We ran SCAN on the (010) surface of brookite TiO2 [Pbca] (13.8 Å film) and found that its IP is 8.14 eV. Experiment gives TiO2 (anatase, I41/amd) an ionisation energy of 7.3 eV (valence band maximum relative to vacuum).
We ran PBEsol on a (001) film of RhAsTe (about 12 Å thick) and found that its IP is 4.80 eV.
We ran HISS on the AlGa₂InO₆ (001) surface [C2/c] (7.8 Å film) and found that its IP is 7.95 eV.
When the (11-20) surface of SnHgS2 [P-3m1] (5.4 Å film) is calculated with r²SCAN, the IP is 5.64 eV.
We ran HSE12s on the Li₄OBr₂ (100) surface [I4/mmm] (9.7 Å film) and found that its IP is 6.76 eV.
When the CoLiNa₂H₆ (110) surface [Fm3̄m] (9.9 Å film) is calculated with HSE06, the IP is 6.25 eV.
When the SnTiS₄ (110) surface [Imma] (5.0 Å film) is calculated with PBEsol, the IP is 6.01 eV.
We ran r²SCAN on the NiMg₄O₅ (100) surface [C2/m] (17.1 Å film) and found that its IP is 4.36 eV.
We ran HSE06 on the Cd₆SSe₄Te (100) surface [C2] (12.9 Å film) and found that its IP is 6.18 eV.
We ran MGGAC on the (11-20) surface of Ca2AuO2Br [R-3m] (5.7 Å film) and found that its IP is 4.45 eV.
When a nanosheet of scandium oxide chloride [Pmmn] (2 layers) is calculated with HISS, the IP is 9.93 eV.
We ran N12-SX on the (110) surface of SrSiAs2 [I-42d] (7.5 Å film) and found that its IP is 4.28 eV.
When the aluminium oxide (010) surface [P2₁/c] (18.0 Å film) is calculated with PBEsol, the IP is 7.30 eV.
When a nanosheet of ordered SnS₀.₅Se₁.₅ [Pmn2₁] (2 layers) is calculated with MGGAC (remark: doubtful), the IP is 6.74 eV.
When the Zn₃HgS₃Te (112̄0) surface [P3m1] (4.0 Å film) is calculated with LDA, the IP is 6.06 eV.
When the (001) surface of ScSbO4 [P21/c] (13.2 Å film) is calculated with r2SCAN+D3(BJ), the IP is 7.13 eV.